DFT results

formula & case & theory & minimum N-W distance between adsorbate N and surface W [Å] \\
\hline
NH$_{3}$ on a (2×1)-O overlayer at threefold hollows on W(110), θ_O = 1/2 ML & intact molecule, surface coverage 0.88 nm^-2 & RPBE & 2.35 \\